Computed values

- ordered Ge0.75Si0.25 (P3m1, no. 156), neutral V_Ge center (site 3 of 6), in the silicon-rich limit, using a cell of 32 atoms: GGA-PBEsol (remark: doubtful: it includes the strain energy of another functional's geometry) energy of formation 2.39 eV
- TaAs2 (C2/m, no. 12), neutral V_As center (5-fold site), -0.8% biaxial (010) strain, 36-atom supercell, As-rich conditions: MACE-MPA-0 (machine-learned potential) energy of formation 2.54 eV
- Bi3SbSeTe5 (P1, no. 1), neutral Se_Te center (site 2 of 5), 30-atom simulation cell, with respect to the elemental phases: PBE+D3(BJ) energy of formation -0.24 eV
- AlSb (P3m1), neutral Al-on-Sb antisite, under +1% of biaxial strain in the (0001) plane, 36-atom cell, Al-rich: PBE+D3 (remark: doubtful: it includes the strain energy of another functional's geometry) energy of formation 2.09 eV
- Y4Bi3Sb (Pm-3m), neutral Bi-on-Sb antisite, 32-atom cell, from the pure elements: PET-OMat-S+D3(BJ) (machine-learned potential) energy of formation 0.51 eV
- CuAu-ordered In0.5Ga0.5P, neutral P_In center, 32-atom simulation cell, with respect to the elemental phases: SevenNet-0 (machine-learned potential) energy of formation 0.86 eV
- Nb3Ga2 (P4/mbm, no. 127), neutral V_Nb center (6-fold site), in the gallium-rich limit, using a cell of 30 atoms: rSCAN (remark: doubtful: it includes the strain energy of another functional's geometry) energy of formation 2.63 eV
- HfMoN2 (P-6m2, no. 187), neutral Hf_Mo center, 36-atom simulation cell, with respect to the elemental phases: SevenNet-l3i5 (machine-learned potential) energy of formation -3.01 eV